Calculated properties

Within BSE on r2SCAN, Ti3O3N2 [Cmcm] is found to have a X-ray linear dichroism (XLD) at the nitrogen K edge of 1.58 Mb and an energy of the first N K-edge peak below the conduction band minimum (BSE) of -0.1 eV.